Calculated properties

Crystal, Symmetry, Case, Functional, Result
CaRhO, P42/mmc, on the lattice of CaRhN, PBEsol, density of states within about 0.2 eV of the Fermi level 0.620 states/eV per atom
PuIr3B2, P6/mmm, "(0001) biaxial strain, ε = +1.6%", PBEsol, "density of states within about 0.2 eV of the Fermi level 1.035 states/eV per atom; spin polarisation near the Fermi level 89.44 %; largest spin moment on one atom 4.809 μB; energy relative to the unstrained cell 9.274 meV/atom; mean in-plane stress, positive in tension 7.016 GPa"
La2Ru3CoAl4, P-4m2, lattice parameters set to La2Ru3CoGa4 values, PBEsol, density of states within about 0.2 eV of the Fermi level 0.490 states/eV per atom
BaCd2Al, Cmcm, on the lattice of BaZn2Al, BEEF-vdW, density of states within about 0.2 eV of the Fermi level 0.499 states/eV per atom
Ti4N3SO, Cm, "(001) biaxial strain, ε = +0.8%", PBEsol, "density of states within about 0.2 eV of the Fermi level 0.406 states/eV per atom; energy relative to the unstrained cell 1.786 meV/atom; mean in-plane stress, positive in tension 3.256 GPa"
ordered ScSe0.2S0.8, Immm, -, r2SCAN, density of states within about 0.2 eV of the Fermi level 0.545 states/eV per atom
InGeP, R3m, -, HSE06, density of states within about 0.2 eV of the Fermi level 0.269 states/eV per atom; mean Fermi velocity 8.528 10⁵ m/s
B2 IrAl, Pm-3m, -, HSE06, density of states within about 0.2 eV of the Fermi level 0.155 states/eV per atom